Formula	Space group	Theory	Electron effective mass [electron masses]
BInN<sub>2</sub>	No. 38	rev-vdW-DF2	0.21